DFT results

| compound | space group | functional | result |
|---|---|---|---|
| monoclinic In2SrP2 | P21/m | r2SCAN+rVV10 | elastic constant (C11) 82.0 GPa; elastic constant (C12) 38.7 GPa; elastic constant (C13) 26.6 GPa; elastic constant (C22) 115 GPa; elastic constant (C23) 17.6 GPa; elastic constant (C33) 93.4 GPa |
| Rb2SmYSe4 | P2/m | r2SCAN+rVV10 | nearest neighbours (Y–Se) 2.89 Å; nearest neighbours (Sm–Se) 2.93 Å; nearest neighbours (Rb–Se) 3.39 Å |